DFT results

| compound | space group | system | functional | remark | static dielectric constant κ | measured |
|---|---|---|---|---|---|---|
| Ca₂ThS₄ | Cmmm | -3% axial strain in the [001] direction | r2SCAN+D3(BJ)-ATM | - | 10.7 | - |
| CsRbAuCl | F-43m | - | DFT (PBEsol) | - | 9.9 | - |
| AlIn3P4 | P-43m | -3% uniaxial strain along [111], other dimensions held | DFT (PBEsol) | doubtful | 12.6 | - |
| Pb₂CdS₂Se | Cm | +1% (001) biaxial strain | DFT (PBEsol) | doubtful | 50.2 | - |
| CsRbBr2F2 | I4mm | at 3 GPa | r2SCAN meta-GGA | - | 7.0 | - |
| CsRbLiSb | P21/m | - | r2SCAN+D3(BJ)-ATM | - | 10.7 | - |
| InAsO₄ | Cmmm | - | r2SCAN meta-GGA | doubtful | 17.0 | - |
| BaCaBiSbO₆ | R3 | - | DFT (PBEsol) | - | 24.3 | - |
| Na2CdCl4 | Cmmm | on the lattice of Na2CdBr4 | DFT (PBEsol) | - | 8.3 | - |
| beta-Ga₂O₃ | C2/m | under biaxial strain of +2% in the (001) plane, other dimensions fixed | DFT (PBEsol) | - | 12.4 | unstrained Ga2O3 (C2/m): static permittivity = 10 (approximate) |
| MgCdZn2S4 | Amm2 | - | DFT (PBEsol) | - | 8.6 | - |
| Rb₅LiSOTe | P4mm | - | DFT (PBEsol) | - | 8.7 | - |